Computed values

Crystal & Symmetry & Case & Theory & Remark & avg. 1NN radial relaxation around the defect (+ outward, − inward) [Å] & Largest displacement of a host atom [Å] \\
\hline
RhCoNiAl3 & Immm & neutral Rh on the Co site (site 2 of 2), 24-atom cell & DFT (PBEsol) & - & 0.054 & 0.058 \\
TaNbN2 & Pm & neutral Ta vacancy (site 3 of 3), 24-atom cell & DFT (PBE) & - & 0.112 & 0.165 \\
CdHgAsI & R3m & neutral vacancy on the I sublattice, 28-atom cell & DFT (PBE) & - & 0.393 & 0.472 \\
Ge3Si3N8 & P-6 & neutral N vacancy (next to 3 Ge), 28-atom cell & DFT (PBE) & - & -0.109 & 0.109 \\
ordered W0.5Mo0.5S1.75Te0.25 & P3m1 & neutral Mo on the W site (next to 6 S), 36-atom cell & r²SCAN+D3(BJ) & - & 0.003 & 0.007 \\
ordered ZrSi0.5Ge0.5O4 & C2 & neutral vacancy on the Zr sublattice (site 2 of 2), 24-atom cell & r2SCAN meta-GGA & - & 0.199 & 0.505 \\
antifluorite dirhodium phosphide & - & neutral vacancy on the P sublattice, 24-atom cell & DFT (PBEsol) & - & 0.007 & 0.120 \\
CdBiS2Br & C2/m & neutral vacancy on the S sublattice (4-fold site), 30-atom cell & r2SCAN meta-GGA & - & -0.086 & 0.335 \\
ordered In0.5Ga0.5P0.5As0.5 & R3m & neutral Ga on the In site, 28-atom cell & DFT (PBE) & - & -0.137 & 0.144 \\
cubic Laves phase ZrZn2 & - & neutral Zn on the Zr site, 24-atom cell & r2SCAN meta-GGA & - & 0.003 & 0.141 \\
PdNi3Ge2Si2 & Pm & neutral vacancy on the Pd sublattice, 32-atom cell & DFT (PBEsol) & - & -0.089 & 0.300 \\
K3TaNb2O9 & P4mm & neutral vacancy on the O sublattice (site 3 of 6), 30-atom cell & DFT (PBE) & - & 0.093 & 0.105 \\
ordered Mg0.25Cd0.5Zn0.25Te & P1 & neutral Cd on the Mg site, 32-atom cell & DFT (PBE) & - & 0.041 & 0.049 \\
potassium hexafluorotitanate (K2TiF6) & P-3m1 & neutral vacancy on the K sublattice, 27-atom cell & DFT (PBEsol) & - & 0.062 & 0.198 \\
Pb2AlNbO6 & P4/mmm & neutral O vacancy (next to 1 Al and 1 Nb), 30-atom cell & DFT (PBEsol) & - & 0.089 & 0.125 \\
CdZn2O3 & P6_3mc & neutral vacancy on the Zn sublattice (site 2 of 2), 36-atom cell & DFT (PBEsol) & - & 0.339 & 0.387 \\
NbWMo2S8 & P3m1 & neutral vacancy on the S sublattice (site 4 of 8), 36-atom cell & PBE+D3(BJ) & - & 0.055 & 0.059 \\
ordered W0.5Mo0.5STe & P3m1 & neutral Mo on the Te site (next to 3 Mo), 24-atom cell & rev-vdW-DF2 & - & -0.073 & 0.095 \\
In2AlAs3 & I-4m2 & neutral vacancy on the Al sublattice, 30-atom cell & r2SCAN meta-GGA & - & -0.150 & 0.167 \\
ordered Ta0.75Nb0.25C & P-6m2 & neutral vacancy on the Nb sublattice, 32-atom cell & r2SCAN meta-GGA & - & 0.039 & 0.097 \\
B2 ScAg & Pm-3m & neutral vacancy on the Sc sublattice, 32-atom cell & r2SCAN meta-GGA & - & 0.093 & 0.100 \\
Ni3Al4 & P-1 & neutral Ni-on-Al antisite (site 2 of 2), 35-atom cell & DFT (PBE) & - & 0.020 & 0.199 \\
NbSiC2 & P6_3mc & neutral Si on the Nb site, 32-atom cell & DFT-LDA & - & -0.163 & 0.192 \\
CdGa4As4Se & Cm & neutral Ga on the As site (site 3 of 4), 30-atom cell & DFT (PBE) & - & -0.018 & 0.062 \\
TiVZn6 & P4/mmm & neutral Zn vacancy (next to 2 Ti, 2 V and 8 Zn), 32-atom cell & DFT (PBE) & doubtful & -0.021 & 0.060 \\
WGeSi & C2/m & neutral vacancy on the W sublattice, 36-atom cell & r2SCAN meta-GGA & - & -0.043 & 0.132 \\
In4PSb3 & Pmm2 & neutral In vacancy (next to 1 P and 3 Sb), 32-atom cell & r2SCAN meta-GGA & - & -0.368 & 0.488 \\
ordered Na0.8Li0.2F & R-3m & neutral vacancy on the Na sublattice (site 1 of 2), 30-atom cell & DFT (PBEsol) & - & 0.138 & 0.141 \\
CuPt-ordered GaP0.5As0.5 & - & neutral Ga on the P site, 28-atom cell & DFT (PBEsol) & - & 0.052 & 0.088 \\
rock salt hafnium nitride & Fm-3m & neutral vacancy on the N sublattice, 32-atom cell & DFT (PBEsol) & - & 0.005 & 0.022 \\
GaAlO3 & R-3 & neutral vacancy on the O sublattice, 40-atom cell & DFT (PBEsol) & - & -0.072 & 0.494 \\
ordered YSc0.5In0.5N2 & R-3m & neutral vacancy on the Sc sublattice, 32-atom cell & DFT (PBE) & - & 0.161 & 0.162 \\